First-principles data

| compound | space group | system | method | remark | result |
|---|---|---|---|---|---|
| Co substituting for Ti at the (113) twin boundary in C54 TiSi2 | - | most stable site, one solute atom per 0.72 nm², with a the shortest axis and c the longest | r²SCAN | - | distance from the Co solute to the nearest Si atom 2.28 Å; distance from the Co solute to the nearest Ti atom 3.06 Å; Bader charge of the cobalt solute -0.55 e; Hirshfeld-projected local moment on the Co impurity atom 0.00 μB; Voronoi cell volume of the Co solute 12.8 Å^3 |
| Si-O bond cleavage in Si(OH)F₂-OH by H₂F₃⁻ in aqueous solution | - | 3 further explicit waters, etchant at 1 mol/L, associative path | ωB97M-V/C-PCM//B3LYP-D4 | this method missed its lab check | Gibbs free energy change from the separated reactants to the product complex at 25 °C -51.5 kJ/mol |
| MnCl₂ surface with (101̄4) orientation | - | reaction Mn* + N2H4(g) → Mn(N2H4)* at a top Mn atom (originally bonded to 5 Cl), 1.58 nm² cell | r2SCAN+rVV10 | not checked against measurements | ligand uptake energy (negative = exothermic) -1.15 eV |
| gallium zinc oxide (amorphous, 2 Ga per 1 Zn) | - | Zn atom (bonded to 6 O; 3.85 Å from the defect) at an O vacancy (charge +2; the missing O was bonded to 3 Ga and 1 Zn; nearest metals Ga at 2.4 Å, Ga at 2.4 Å, Ga at 2.5 Å, Zn at 2.7 Å and Zn at 3.0 Å) | LAK on r2SCAN geometries | such values missed their lab check; a learned potential made the glass; includes a lasting rearrangement of the glass; the sign means little, as η is near 1 | C_Q(⁶⁷Zn) 15.2 MHz |
| elementary step Si₃H₈* → SiH₃SiH₂SiH₂* + H* on NiSi(111) (Ni/Si termination, PF₃ precoverage 2.6 nm⁻²) | - | 1.16 nm² cell | RPBE//rev-vdW-DF2 | an adsorbed state may be short-lived; the reactant is unbound in this method, so this means little | forward barrier Ea,fwd, referenced to the adsorbed reactant 0.51 eV |
| cubic yttrium(III) oxide | Ia3̄, #206 | Zn_Y, charge 0, spin 1/2, on the Y site with 6 O at a mean 2.28 Å, about C1 symmetry, nucleus: Y with 6 O at 2.25 to 2.29 Å, 2.26 Å from the atom with the most spin | HSE | a lower, rearranged state exists | integrated spin magnetization in the atom's Voronoi volume -0.012 electrons; s contribution to the site's PAW-sphere spin magnetisation -0.002 electrons; integrated p spin density inside the atomic PAW sphere -0.007 electrons; d-orbital spin population in the atom's PAW sphere -0.014 electrons |
| substitutional Co on the Mo site with an adjacent H adatom in freestanding single-layer 2H-MoS₂ | - | - | rev-vdW-DF2 | not checked against measurements | complex binding energy (neutral pair from neutral constituents, isolated defects minus complex) 2.13 eV |
| cubic TaN(100), initially unterminated, after 10.4 N/nm² were exchanged for 2 O each | - | removal of one surface atom as NO(g), 0.77 nm² cell | RPBE//r2SCAN+rVV10 | not checked against measurements; a rebuilt layer, which a real surface needn't reach; an upper bound; r2SCAN+rVV10's magnetism here may be an artefact; the slab may be too thin; the starting surface has a lower form | removal energy of the most easily removed site found, with surface species providing any ligands 7.84 eV |
| diffusion of the interstitial F along the (114)[1-10] symmetric tilt grain boundary in C11b MoSi2 | - | - | GGA-PBEsol | not checked against measurements; some host atoms leave their sites in the lowest form | activation energy for migration along [11̄0] 1.83 eV; activation energy for migration along [221̄] 1.83 eV; lowest activation energy for migration along the boundary minus that in the bulk 1.59 eV; migration barrier in the easiest direction minus the bulk's, plus the segregation energy -1.67 eV |
| α-quartz silicon dioxide | P3₂21, #154 | Liᵢ-Ge_Si associate, charge 0, spin 1/2, about C1 symmetry, nucleus: Ge with 4 O at 1.78 to 2.01 Å, part of the defect and with the most spin | PBEsol on HSE06 geometries | this charge is never the stable one; the isotropic part lacks core polarization | ⁷³Ge Fermi contact hyperfine interaction -780 MHz; b(⁷³Ge) (hyperfine tensor with A∥ = a + 2b) -10.5 MHz |
| cubic indium sesquioxide | - | Mo_In, charge +2, spin 1/2, on the In site with 6 O at a mean 2.19 Å, about C2 symmetry, nucleus: In with 6 O at 2.14 to 2.42 Å, 3.43 Å from the atom with the most spin, mean of 2 alike | HSE | the isotropic part lacks core polarization | smallest-magnitude principal value of the ¹¹⁵In hyperfine tensor 55.2 MHz; intermediate-magnitude principal value of the ¹¹⁵In hyperfine tensor 55.3 MHz; largest-magnitude principal component of the indium-115 hyperfine interaction 58.2 MHz |
| Pt_Si defect 5.0 Å beneath the Si/Ti-terminated (210) surface of TiSi | - | axes b < c < a | rev-vdW-DF2 | - | perpendicular height of platinum measured from the outermost atoms of the clean surface -4.89 Å; Pt offset from the lattice site 0.09 Å; nearest Pt–Si separation 2.40 Å; nearest Pt–Ti separation 2.60 Å; Bader net atomic charge Q(Pt) -2.02 e; maximum atomic displacement d_max in the host 0.11 Å |
| AlAs (space group F-43m) doped with 6.8×10²⁰ cm⁻³ Ge occupying 3.12% of the As sublattice | - | periodic array of neutral dopants, at the undoped r2SCAN lattice, no spin-orbit coupling | HSE06 on r2SCAN geometries | not checked against measurements | minority-spin VB edge shift (doped − undoped), lowest split level -0.358 eV; spectral weight of the lowest-lying minority-spin level derived from the valence-band edge 24 %; energy shift on doping of the second-lowest component of the split valence band maximum in the minority-spin channel 0.278 eV; spectral weight of the 2nd-lowest sublevel of the split VB edge for minority spin 75 % |
| short-circuited Mo(110)/wurtzite Al₀.₆₇Sc₀.₃₃N(0001)/Mo(110) capacitor | - | 8 cation planes thick, ordered alloy with zigzag chains of the rarer cation, bcc Mo strained to fit the film, abrupt single-domain model, with 1/3 N added for each outermost cation at its top interface, polarized toward the top interface | PBEsol on r2SCAN+rVV10 geometries | not checked against measurements | electric field across the film thickness (negative when opposing the polarisation) 2.8 MV/cm |
| reaction Ni(tmeda)Cl2* → Ni(tmeda)Cl* + Cl* on Al/Ni-terminated NiAl(110) precovered with 21.9 Ni per nm² | - | 1.64 nm² cell, tmeda: tetramethylethylenediamine | harmonic transition-state theory on RPBE//rev-vdW-DF2 | may include the slab's own magnetism; the program warned about an electronic state; an adsorbed state may be short-lived; may be too fast, as any rise to the separated fragments isn't counted; may be bound too weakly, as this method favours another spin; further bonds break past the saddle | log₁₀ of the forward rate constant kf (s⁻¹) at 200 °C 12.0; log₁₀ of the forward rate constant kf (s⁻¹) at 300 °C 12.1; log₁₀ of the forward rate constant kf (s⁻¹) at 400 °C 12.2 |
| zinc-blende GaAs | F-43m | interstitial Ti, charge +2, spin 1, about C3v symmetry, nucleus: As with 4 Ga at 2.48 to 2.52 Å and 1 Ti at 2.87 Å, 2.87 Å from the atom with the most spin, mean of 3 alike | PBEsol on HSE06 geometries | the isotropic part lacks core polarization; in a test radical the isotropic part was over 25% off the all-electron value | ⁷⁵As isotropic hyperfine coupling constant a_iso 1.99 MHz; ⁷⁵As anisotropic hyperfine constant b (A∥ = a + 2b) 11.9 MHz |
| monoclinic zirconium oxide | P2₁/c, #14 | Nb_Zr-N_O associate, charge +1, spin 1/2, on the O site with 3 Zr at a mean 2.09 Å, about C1 symmetry, nucleus: Nb with 6 O at 1.91 to 2.23 Å and 1 N at 2.02 Å, part of the defect, 2.02 Å from the atom with the most spin | DD-PBE0 on HSE06 geometries | transition-metal guests' couplings missed their lab check; this charge is never the stable one | isotropic part of the ⁹³Nb hyperfine tensor -44.9 MHz; anisotropic hyperfine constant b of ⁹³Nb (A∥ = a + 2b) -2.83 MHz |
| the gas-phase reaction [CaMe2]2 → 2 CaMe2 | - | - | a collision-limit estimate on ωB97M(2)//PBE0-D3(BJ) | not checked against measurements | log10 of the upper limit to the high-pressure-limit rate constant (s⁻¹) at 200 °C -3.8; log10 of the upper limit to the high-pressure-limit rate constant (s⁻¹) at 300 °C 0.3; log10 of the upper limit to the high-pressure-limit rate constant (s⁻¹) at 400 °C 3.1 |
| monoclinic HfO2 | P21/c | Nb on Hf's site next to a vacancy of O, charge -2, spin 1/2, on the O site with 4 Hf at a mean 2.20 Å, about C1 symmetry, nucleus: O with 3 Hf at 2.03 to 2.15 Å, 3.5 Å from the atom with the most spin | DD-PBE0 on HSE06 geometries | - | isotropic part of the ¹⁷O hyperfine tensor -7.87 MHz; A_dip(¹⁷O) (A∥ = A_iso + 2A_dip) -3.01 MHz; ¹⁷O nuclear quadrupole coupling e²Qq/h 0.93 MHz; integrated spin magnetization in the atom's Voronoi volume 0.029 electrons |
| 4H-carborundum | P6₃mc, #186 | Mg_Si, 4H polytype, charge +1, C3v symmetry, local vibrational mode: the 3rd highest of 3, mostly of atoms other than the defect's Mg, in a phonon gap | PBEsol at r2SCAN's lattice | its lab check passed, but had no case like this | harmonic frequency ω 633 cm⁻¹ |
| rutile TiO2 | P42/mnm | Os on Ti's site, charge +2, spin 1, about C2h symmetry, nucleus: O with 1 Os at 1.95 Å and 2 Ti at 2.00 to 2.01 Å, 1.95 Å from the atom with the most spin, mean of 2 alike | PBEsol on HSE06 geometries | - | isotropic part of the ¹⁷O hyperfine tensor -0.81 MHz; A_dip(¹⁷O) (A∥ = A_iso + 2A_dip) 5.35 MHz; ¹⁷O nuclear quadrupole coupling e²Qq/h -3.24 MHz; integrated spin magnetization in the atom's Voronoi volume 0.142 electrons |
| gas-phase reaction between SiCl₄ and SiHCl yielding the insertion product SiHCl₂SiCl₃ | - | - | transition-state theory with Eckart tunneling on r2SCAN-D4//ωB97X-D3(BJ) | the same calculation in ωB97M-V missed its lab check on rates; may be far slower at low pressure | decadic logarithm of the reaction rate constant in cm³ per molecule per second at 100 °C in the high-pressure limit -14.1; decadic logarithm of the reaction rate constant in cm³ per molecule per second at 200 °C in the high-pressure limit -14.1; decadic logarithm of the reaction rate constant in cm³ per molecule per second at 300 °C in the high-pressure limit -14.1; decadic logarithm of the reaction rate constant in cm³ per molecule per second at 400 °C in the high-pressure limit -14.0 |
| amorphous Si4O5N2 | - | reaction Si-O + HCl → Si-Cl + H-O of one molecule with one Si-O bond, mean over 3 typical bonds | rev-vdW-DF2 on r2SCAN+rVV10 geometries | barely checked against measurements; a learned potential made the glass; probably about 0.2 eV too low, to judge by coupled cluster on molecules; many such bonds gave no path; at some sites the attacked bond doesn't fully break; at some sites a higher saddle may lie on the way | energy of the activated complex relative to the free gas and the bare glass 1.65 eV; ΔE‡ relative to the molecule's lowest minimum beside the bond 1.14 eV |
| cubic ruthenium metal | Fm3̄m, #225 | in compression along [111], other stresses relaxed | r²SCAN | past the first instability in r2SCAN | lateral strain normal to both the load axis and [11̄0] at 16% axial compression 7.6 % |